DFT results

- O vacancy in the interface region of SiO2 on relaxed Si0.25Ge0.75(001), a-SiO2 side, 0.3 Å from interface 1, site with 2 Si nearest neighbors: DFT-HSE06 (remark: one site in one model) total spin magnetic moment (q = 0) 0.00 μB, smallest Si-Si interatomic distance across the vacant site (charge state 0) 2.42 Å